## La2CuAu3 in Pmm2, No. 25
r2SCAN results
5d orbital population per Au atom (occupied states): 9.6
gold 5d band centre (filled states only, Fermi level at zero): -4.87 eV

## Nb2Rh6B in Fm-3m, No. 225
r2SCAN results
4d orbital population per Nb atom (occupied states): 3.9
niobium 4d band centre (filled states only, Fermi level at zero): -3.44 eV
4d orbital population per Rh atom (occupied states): 8.2
rhodium 4d band centre (filled states only, Fermi level at zero): -3.36 eV
2p orbital population per B atom (occupied states): 2.4
boron 2p band centre (filled states only, Fermi level at zero): -5.47 eV

## Ag2SbBr6 in Pnnm, No. 58
r2SCAN+rVV10 results
4d orbital population per Ag atom (occupied states): 9.8
silver 4d band centre (filled states only, Fermi level at zero): -2.77 eV
5s orbital population per Sb atom (occupied states): 1.9
antimony 5s band centre (filled states only, Fermi level at zero): -8.32 eV
5p orbital population per Sb atom (occupied states): 2.2
4p orbital population per Br atom (occupied states): 5.4

## Cs4RbK3F8 in R-3m, No. 166
r2SCAN results
5p orbital population per Cs atom (occupied states): 5.9
centroid of the occupied Cs 5p PDOS (E_VBM = 0): -5.38 eV
4p orbital population per Rb atom (occupied states): 6.0
centroid of the occupied Rb 4p PDOS (E_VBM = 0): -7.37 eV
3p orbital population per K atom (occupied states): 6.0
centroid of the occupied K 3p PDOS (E_VBM = 0): -10.13 eV

## Ca2Ga3Al5 in Ibam, No. 72
r2SCAN results
4s orbital population per Ga atom (occupied states): 1.1
gallium 4s band centre (filled states only, Fermi level at zero): -7.09 eV
4p orbital population per Ga atom (occupied states): 2.6
gallium 4p band centre (filled states only, Fermi level at zero): -3.41 eV
3p orbital population per Al atom (occupied states): 2.3
aluminum 3p band centre (filled states only, Fermi level at zero): -3.78 eV

## Ti2Sn in Pnma, No. 62
r2SCAN results
3d orbital population per Ti atom (occupied states): 3.0
titanium 3d band centre (filled states only, Fermi level at zero): -1.34 eV
5s orbital population per Sn atom (occupied states): 1.4
tin 5s band centre (filled states only, Fermi level at zero): -8.11 eV
5p orbital population per Sn atom (occupied states): 3.2
tin 5p band centre (filled states only, Fermi level at zero): -3.04 eV

## Fe3Rh4In in P4/mmm, No. 123
r2SCAN results
3d orbital population per Fe atom (occupied states): 6.4
iron 3d band centre (filled states only, Fermi level at zero): -4.05 eV
4d orbital population per Rh atom (occupied states): 8.4
rhodium 4d band centre (filled states only, Fermi level at zero): -3.15 eV
5s orbital population per In atom (occupied states): 1.2
indium 5s band centre (filled states only, Fermi level at zero): -7.05 eV

## La2In3Al in Fmmm, No. 69
r2SCAN results
5d orbital population per La atom (occupied states): 2.2
lanthanum 5d band centre (filled states only, Fermi level at zero): -1.78 eV
4f orbital population per La atom (occupied states): 0.1
lanthanum 4f band centre (filled states only, Fermi level at zero): -1.38 eV
5s orbital population per In atom (occupied states): 1.0
indium 5s band centre (filled states only, Fermi level at zero): -6.11 eV